DFT results

r2SCAN+rVV10 gives the band of the symmetric Mo-N stretch of N bonded to three Ga and Mo (mixed with the Ga-N stretch of N bonded to three Ga and Mo; one mode per cell) at the reacting site after the step MoO2Cl2 → MoO2Cl* + Cl* on bare (10-10) surface of GaN (1.0 nm² surface cell) (remark: the product may have lower forms) a harmonic vibrational frequency of 691 1/cm.
r2SCAN+rVV10 predicts that the band of the Si-O stretch of O bonded to Al and Si (mixed with the bend of OH bonded to Al and Si; one mode per cell) at the reacting site after the step O-SiMe3* + AlMe2(OiPr) → O-AlMe(OiPr)* + SiMe4 (earlier: SiMe3(NMe2) binds at O-H and loses NMe2 as HNMe2) on α-cristobalite SiO2(101) with a single-silanol density of 4.9 nm⁻² (1.6 nm² surface cell) (remark: such values missed their lab check in r2SCAN+rVV10; the product may have lower forms) has a harmonic vibrational frequency of 1107 1/cm.
rev-vdW-DF2 predicts that the band of the Si-H stretch of SiH bonded to three Si (2 modes per cell) beside the reacting site before the step Ge2H6(g) → GeH3* + GeH3* (at two bonded surface atoms (bare Ge and bare Ge)) on otherwise H-covered Si(110) (1.3 nm² cell) has an intensity-weighted mean harmonic frequency of 2063 1/cm.
r2SCAN+rVV10 predicts that a gain peak (mostly the antisymmetric deformation of CH3 bonded to S) in the infrared difference spectrum (after less before, reacting groups only, field normal to the surface, 20 cm-1 line width) of the step OH* + MeSO3H → O3SMe* + H2O on hydroxylated (-111) surface of monoclinic HfO2 with 2.3 terminal OH/nm² and 2.3 bridging OH/nm² (1.3 nm² surface cell) (remark: such values missed their lab check in r2SCAN+rVV10; the product may have lower forms) has a harmonic vibrational frequency of 1443 1/cm.
rev-vdW-DF2 predicts that the band of the scissor of CH2 bonded to C and Si (one mode per cell) at the reacting site after the step N-H* + Si(nPr)(OMe)3 → N-Si(nPr)(OMe)2* + MeOH on (0001)-oriented β-Si3N4 with 6.0 NH2 and 6.0 NH surface species per nm² (1.5 nm² surface cell) (remark: such values missed their lab check in r2SCAN+rVV10; the product may have lower forms) has a harmonic vibrational frequency of 1397 1/cm.
rev-vdW-DF2 gives the band of the Ga-O stretch of OH bonded to Ga (one mode per cell) at the reacting site before the step O-H* + O-SiH2(NHtBu)* → (O)2SiH2* + tBuNH2 (earlier: SiH2(NHtBu)2 binds at O-H and loses NHtBu as tBuNH2) on amorphous InGaZnO4 with 6.9 OH/nm² (1.2 nm² surface cell) (remark: such values missed their lab check in r2SCAN+rVV10; one small patch, and a learned potential made the glass) a harmonic vibrational frequency of 586 1/cm.
PBEsol gives the band of the antisymmetric Ti-Cl stretch of Cl bonded to Rh and Ti (one mode per cell) at the reacting site after the step TiCl3* → TiCl2* + Cl* (earlier: TiCl4 dissociates at its bond to Cl) on bare Rh(111) (1.0 nm² cell) (remark: such values missed their lab check in r2SCAN+rVV10; the product may have lower forms) a harmonic vibrational frequency of 385 1/cm.
PBEsol gives the band of the antisymmetric deformation of CH3 bonded to Al and Ru (the higher in wavenumber of 2 such; one mode per cell) at the reacting site after the step AlMe3 → AlMe2* + Me* on Ru(0001), with a quarter layer of O in hcp hollows (2×2) (1.0 nm² surface cell) (remark: such values missed their lab check in r2SCAN+rVV10; the product may have lower forms) a harmonic vibrational frequency of 1330 1/cm.